Task: estimate the r2SCAN meta-GGA result for O5 Po1 Sr1 Zn1 (C2/c).
Answer: atomic volume 15 Å³ per atom

Task: estimate the r2SCAN meta-GGA result for Nb2 Pd9 V1 (P4/mmm).
Answer: atomic volume 15 Å³ per atom

Task: estimate the r2SCAN meta-GGA result for Cs2 F7 Li2 Sr1 (C2/m).
Answer: atomic volume 15 Å³ per atom

Q: What does r2SCAN meta-GGA give for Cr1 Pd1 Zr2 (P4/mmm)?
A: The atomic volume is 18 Å³ per atom.

Q: What does r2SCAN meta-GGA give for Al2 Cu4 Ti1 Zn1 (I4₁/amd)?
A: The atomic volume is 13 Å³ per atom.

Task: estimate the r2SCAN meta-GGA result for Hf3 Pt4 Zr1 (Pm).
Answer: atomic volume 19 Å³ per atom

Task: estimate the r2SCAN meta-GGA result for Hf3RuAl3Si2 (P-62m).
Answer: atomic volume 16 Å³ per atom

Q: What does r2SCAN meta-GGA give for Au4 Ni1 Y5 (P4/mmm)?
A: The atomic volume is 22 Å³ per atom.